Relaxed structures from a DFT study of Fe on Y's site in Y2O3 (Ia-3); on the Y site with 6 O at a mean 2.28 Å

They can include metastable forms, forms that only their symmetry keeps from distorting, and reference structures, such as a clean host or a free molecule. Many lattices were held, and may come from another functional. Learned potentials proposed many of the starting structures, and made any amorphous part.

A supercell with the defect (1 Fe, 96 O and 63 Y atoms, charge +2, net moment 3 μB), relaxed in HSE06:
160
Lattice="0 -10.6089 -10.6089 -10.6089 10.6089 0 10.6089 0 -10.6089" pbc="T T T"
O 6.823 -6.709 -20.18
O 9.826 -9.338 -19.979
O 1.239 -0.783 -19.946
Y 7.613 -5.302 -18.568
Y -2.255 -0.027 -18.585
Y 5.285 -2.652 -18.225
Y 0.061 2.648 -18.219
O 9.246 -6.365 -17.424
O 3.92 -4.251 -17.396
O -1.042 -1.493 -17.366
O 1.391 1.036 -17.389
O 6.358 -6.787 -17.297
O 1.038 -3.787 -17.318
O -1.491 1.377 -17.061
O 6.787 -3.918 -16.965
O 3.794 -1.363 -16.974
Y 7.957 -7.616 -15.933
Y 5.305 -5.304 -15.913
Y 2.65 -2.996 -15.911
Y -2.657 -2.311 -15.925
Y 0.006 -0.006 -15.91
Y 2.663 2.303 -15.892
O 3.822 -6.689 -14.86
O -1.498 -3.935 -14.872
O 9.122 -3.909 -14.862
O 1.476 -1.381 -14.874
O -3.809 1.375 -14.876
O 4.253 -3.822 -14.527
O -4.263 -1.498 -14.543
O 6.356 -1.486 -14.517
O -1.385 -1.047 -14.454
O 1.037 1.482 -14.537
O -1.045 3.809 -14.543
O 3.9 -9.571 -14.395
O 6.691 -6.356 -14.43
O 1.375 -4.267 -14.418
O 3.934 1.045 -14.418
Y 5.307 -7.959 -13.605
Y -0.005 -2.658 -13.61
Y -2.311 -5.316 -13.265
Y 2.993 -5.324 -13.261
Y 7.61 -0.062 -13.257
Y -3.002 -0.005 -13.267
Y 2.301 -0.002 -13.257
Y -2.303 5.283 -13.272
Y -0.027 -7.976 -12.864
Y -5.316 -2.657 -12.92
Y 5.283 -2.663 -12.912
Y 0.002 2.648 -12.91
O 1.377 -6.452 -12.1
O -3.935 -4.263 -12.107
O 6.7 -4.253 -12.095
O -6.758 -1.042 -12.102
O 3.928 -1.037 -12.091
O -1.382 1.042 -12.102
O 1.381 4.266 -12.085
O 4.244 -6.815 -11.972
O -1.047 -3.845 -11.994
O 1.042 -1.493 -11.991
O -4.266 1.476 -11.99
O 6.452 1.491 -11.986
O 4.267 3.809 -11.984
O -1.036 6.78 -12
O -1.493 -6.758 -11.651
O 3.809 -3.934 -11.654
O -3.845 -1.385 -11.656
O 1.493 1.383 -11.651
O 6.78 -1.391 -11.644
O -1.482 3.928 -11.645
O 1.271 -9.37 -11.391
Y -2.648 7.611 -10.67
Y -0.006 -5.301 -10.603
Y 5.305 -5.304 -10.609
Y -2.658 -3.002 -10.614
Y -7.977 -2.255 -10.636
Y 2.648 -2.301 -10.607
Y -5.301 0.006 -10.615
Y 0 0 -10.609
Y 5.301 -0.006 -10.603
Y -2.648 2.301 -10.611
Y 7.976 2.255 -10.582
Y 2.658 3.002 -10.604
Y 0.006 5.301 -10.615
Y 2.648 -7.61 -10.547
O -1.272 9.37 -9.826
O 1.482 -3.928 -9.573
O -1.493 -1.383 -9.567
O -6.78 1.391 -9.574
O 3.845 1.385 -9.562
O -3.809 3.934 -9.563
O 1.493 6.758 -9.567
O 1.035 -6.78 -9.218
O -4.267 -3.81 -9.234
O -6.452 -1.491 -9.232
O 4.266 -1.476 -9.228
O -1.043 1.493 -9.227
O 1.047 3.845 -9.224
O -4.243 6.815 -9.246
O -1.381 -4.266 -9.133
O 1.382 -1.042 -9.116
O -3.928 1.037 -9.127
O 6.758 1.042 -9.116
O -6.7 4.253 -9.122
O 3.935 4.263 -9.111
O -1.377 6.452 -9.118
Y 0.027 7.976 -8.354
Y -0.002 -2.648 -8.308
Y -5.283 2.663 -8.305
Y 5.316 2.657 -8.298
Y -2.301 0.002 -7.961
Y 3.002 0.005 -7.951
Y -7.611 0.061 -7.961
Y -2.993 5.324 -7.957
Y 2.311 5.316 -7.952
Y 2.303 -5.283 -7.946
Y 0.005 2.658 -7.607
Y -5.307 7.959 -7.613
O -3.934 -1.046 -6.8
O 1.385 1.047 -6.764
O -1.375 4.267 -6.8
O -6.691 6.356 -6.787
O -3.9 9.571 -6.822
O 1.045 -3.809 -6.675
O -1.037 -1.482 -6.681
O -6.356 1.486 -6.7
O 4.263 1.498 -6.674
O -4.253 3.822 -6.691
O -9.122 3.909 -6.356
O -3.822 6.688 -6.358
O 3.809 -1.375 -6.342
O -1.476 1.381 -6.343
O 1.498 3.935 -6.346
Y 0 -5.304 -5.304
Y -2.663 -2.303 -5.326
Y -5.305 0 -5.305
Y -0.006 0.006 -5.308
Y 5.305 0 -5.304
Y 2.657 2.311 -5.293
Y -2.65 2.996 -5.307
Y -5.305 5.304 -5.305
Y 0 5.304 -5.304
Y -7.957 7.616 -5.285
O -6.787 3.918 -4.252
O 1.49 -1.377 -4.157
O -3.794 1.363 -4.244
O 1.042 1.493 -3.851
O -1.038 3.786 -3.9
O -6.358 6.787 -3.92
O -1.391 -1.036 -3.829
O -3.92 4.251 -3.821
O -9.246 6.366 -3.794
Y -0.062 -2.648 -2.998
Y -5.285 2.652 -2.993
Y -7.613 5.302 -2.65
Y 2.255 0.027 -2.633
O -1.239 0.782 -1.271
O -9.826 9.337 -1.239
O -6.823 6.709 -1.038
Fe 0 0 0
Y -5.305 5.304 0

A supercell with the defect (1 Fe, 96 O and 63 Y atoms, charge +2, net moment 5 μB), relaxed in HSE06:
160
Lattice="0 -10.6089 -10.6089 -10.6089 10.6089 0 10.6089 0 -10.6089" pbc="T T T"
Fe 0.134 -0.114 -21.05
O 6.826 -6.703 -20.178
O 9.816 -9.375 -20.038
O 1.37 -0.955 -19.758
Y 7.622 -5.303 -18.565
Y -2.249 -0.039 -18.602
Y 5.301 -2.665 -18.222
Y 0.061 2.645 -18.229
O 9.249 -6.373 -17.426
O 3.931 -4.267 -17.394
O -1.045 -1.504 -17.363
O 1.395 1.046 -17.398
O 6.364 -6.796 -17.299
O 1.058 -3.808 -17.305
O -1.488 1.37 -17.079
O 6.801 -3.933 -16.963
O 3.802 -1.382 -16.973
Y 7.96 -7.627 -15.935
Y 5.311 -5.317 -15.912
Y 2.661 -3.008 -15.908
Y -2.659 -2.3 -15.929
Y 0.013 -0.01 -15.925
Y 2.656 2.305 -15.901
Y -0.001 5.3 -15.91
O 3.823 -6.695 -14.859
O -1.496 -3.912 -14.878
O 9.125 -3.917 -14.854
O 1.484 -1.384 -14.882
O -3.812 1.371 -14.878
O 6.315 -1.519 -14.56
O 4.258 -3.834 -14.524
O -4.265 -1.497 -14.542
O -1.381 -1.035 -14.459
O 1.035 1.478 -14.543
O -1.045 3.801 -14.545
O 3.893 -9.583 -14.38
O 6.693 -6.366 -14.43
O 1.375 -4.271 -14.417
O 3.928 1.046 -14.424
Y 5.305 -7.966 -13.6
Y -0.002 -2.647 -13.616
Y -2.327 -5.275 -13.271
Y 3.005 -5.317 -13.261
Y 7.522 -0.078 -13.347
Y -2.998 -0.004 -13.267
Y 2.305 -0.002 -13.263
Y -2.303 5.272 -13.267
Y -0.011 -7.851 -12.944
Y 5.283 -2.676 -12.909
Y -5.325 -2.647 -12.916
Y 0.003 2.641 -12.912
O 1.397 -6.401 -12.082
O 6.701 -4.26 -12.093
O -3.941 -4.249 -12.106
O -6.769 -1.045 -12.083
O 3.941 -1.032 -12.094
O -1.38 1.038 -12.097
O 1.384 4.256 -12.086
O 4.239 -6.819 -11.969
O -1.054 -3.809 -11.995
O 1.05 -1.491 -11.993
O -4.258 1.48 -11.99
O 6.467 1.515 -12.001
O 4.272 3.804 -11.988
O -1.036 6.762 -11.993
O -1.491 -6.68 -11.651
O 3.813 -3.929 -11.652
O -3.844 -1.38 -11.658
O 6.792 -1.389 -11.658
O 1.496 1.378 -11.654
O -1.482 3.916 -11.647
O 1.137 -9.395 -11.409
Y -2.634 7.604 -10.666
Y -0.004 -5.268 -10.602
Y 5.303 -5.307 -10.608
Y -2.662 -2.989 -10.608
Y -7.946 -2.29 -10.586
Y 2.652 -2.293 -10.607
Y -5.301 0.006 -10.613
Y 0 0.002 -10.608
Y 5.313 -0.011 -10.6
Y -2.649 2.3 -10.607
Y 7.979 2.312 -10.58
Y 2.663 2.992 -10.607
Y 0.009 5.284 -10.604
Y 2.631 -7.604 -10.546
O -1.231 9.331 -9.804
O 1.489 -3.911 -9.561
O -1.493 -1.376 -9.556
O -6.807 1.383 -9.59
O 3.856 1.379 -9.564
O -3.818 3.934 -9.566
O 1.508 6.698 -9.558
O 1.022 -6.771 -9.222
O -4.26 -3.823 -9.231
O -6.376 -1.497 -9.23
O 4.274 -1.469 -9.23
O -1.046 1.491 -9.22
O 1.057 3.814 -9.219
O -4.245 6.818 -9.247
O -1.376 -4.251 -9.123
O 1.386 -1.035 -9.116
O -3.935 1.043 -9.118
O 6.772 1.051 -9.133
O 3.945 4.25 -9.112
O -6.715 4.251 -9.128
O -1.378 6.423 -9.122
Y 0.002 -2.636 -8.298
Y 5.322 2.649 -8.296
Y -5.296 2.664 -8.309
Y 0.051 7.938 -8.323
Y -7.594 0.026 -7.951
Y -2.304 0.006 -7.953
Y -2.999 5.325 -7.963
Y 2.297 -5.277 -7.943
Y 3.001 0.007 -7.948
Y 2.325 5.287 -7.947
Y 0.005 2.651 -7.599
Y -5.309 7.961 -7.612
O -3.927 -1.055 -6.804
O 1.38 1.034 -6.752
O -1.381 4.266 -6.807
O -6.698 6.362 -6.787
O -3.906 9.577 -6.83
O 1.041 -3.806 -6.667
O -1.033 -1.476 -6.666
O -6.352 1.495 -6.698
O 4.263 1.496 -6.674
O -4.263 3.829 -6.697
O -9.128 3.91 -6.362
O -3.825 6.694 -6.358
O 3.802 -1.374 -6.34
O -1.481 1.384 -6.328
O 1.492 3.923 -6.336
Y -2.659 -2.321 -5.331
Y -5.325 -0.003 -5.333
Y -0.016 0.012 -5.285
Y 2.659 2.301 -5.286
Y -2.664 3.009 -5.317
Y -5.312 5.315 -5.309
Y -0.004 5.322 -5.321
Y -7.966 7.623 -5.278
Y -5.31 10.606 -5.298
O -3.839 1.369 -4.29
O -6.795 3.925 -4.257
O 1.476 -1.373 -4.132
O -1.051 3.842 -3.929
O -6.365 6.795 -3.919
O -1.41 -1.053 -3.805
O 1.05 1.509 -3.849
O -3.926 4.262 -3.827
O -9.248 6.364 -3.789
Y -0.061 -2.661 -2.976
Y -5.299 2.667 -3.015
Y 2.231 0.022 -2.599
Y -7.616 5.303 -2.647
O -1.509 1.163 -1.683
O -9.797 9.29 -1.164
O -6.811 6.694 -1.034
Y -5.303 5.304 -0.002
